Simulation summary

- monoclinic cerium titanium oxide (CeTiO4) in P2_1/c: r²SCAN net moment 0.0 μB/atom
- monoclinic NaLiAs2Se4 in Pc: r2SCAN+rVV10 volume 24 Å³/atom
- Zr6PdSb2 in P-62m: r²SCAN phonon-limited resistivity at 300 K 49 μΩ cm
- cubic samarium hafnium oxide (Sm2Hf2O7) in Fd-3m: r²SCAN (remark: without LO-TO splitting) top optical phonon 784 cm-1
- CsCl-type LiHg in Pm-3m: r²SCAN computed band gap 0.0 eV
- rhombohedral indium sulfide (In2S3) in R3m: r²SCAN hole mass in the heaviest direction 7.81 mₑ, density-of-states mass of the holes 7.33 mₑ, holes' distance to the next band at their edge 0.27 eV, holes' least distance to the next band, among the states near their edge 0.00 eV
- tetragonal CsBr2Cl in P4/nmm: r2SCAN+rVV10 volume 43 Å³/atom
- tetragonal ReO2F2 in P4/mmm: r2SCAN+rVV10, from the optical spectrum plasma energy of the free electrons 3.57 eV
- fluorite-type PtGa2: r²SCAN mean absorption of a small sphere in water from 700 to 1350 nm 1.6 μm² per μm³, mean absorption of a small sphere in water from 400 to 700 nm 31.1 μm² per μm³
- AgBi5Te8 in C2/m: r2SCAN+rVV10 energy of formation -0.2 eV/atom
- orthorhombic potassium gold telluride (KAuTe) in Pmma: DD-RSH-CAM with spin-orbit coupling computed excess of the least direct gap over the band gap by DD-RSH-CAM 0.04 eV
- YScRh2B4 in Pmn21: PBE computed band gap 0.0 eV